NiSnSb (space group No. 31)
functional: r2SCAN
occupation n_3d per Ni atom: 8.9
E_F-referenced center of mass of the occupied Ni 3d partial DOS: -2.23 eV
occupation n_5s per Sn atom: 1.6
E_F-referenced center of mass of the occupied Sn 5s partial DOS: -6.98 eV
occupation n_5p per Sn atom: 2.5
E_F-referenced center of mass of the occupied Sn 5p partial DOS: -3.04 eV

Hf6RhSe2 (space group No. 189)
functional: r2SCAN
L* (CIELAB colour): 80
a*: 1
CIELAB yellow-blue coordinate b*: 3
C*_ab: 3

BaHf(BO3)2 (space group No. 148)
functional: r2SCAN shifted to the HSE06 gap
refractive index at 589 nm (E ⊥ c): 1.80
index of refraction for c-polarized light (589 nm): 1.72

ScRuAuZn (space group No. 47)
functional: r2SCAN
absorptive part of the interband relative permittivity at 0.5 eV: 54
absorptive part of the interband relative permittivity at 0.75 eV: 40
absorptive part of the interband relative permittivity at 1 eV: 36
absorptive part of the interband relative permittivity at 1.25 eV: 33
absorptive part of the interband relative permittivity at 1.5 eV: 38
absorptive part of the interband relative permittivity at 2 eV: 24